| Crystal | System | Theory | Remark | Cl 2p3/2 core-level shift (CLS) from the line of Cl bound to Zr in gas-phase ZrCl4 [eV] |
|---|---|---|---|---|
| clean monoclinic HfO2(001) slab | Cl atom (bonded to Zr, and to 2 Hf of the surface) of intact adsorbed ZrCl4, at a coverage of 0.95/nm² | PBEsol ΔSCF on r2SCAN+rVV10 geometries | not checked against measurements; the surface is metastable, as it has a lower form; partly dissociated, with a bond stretched by over 18%; a bond of the surface opens | -1.00 |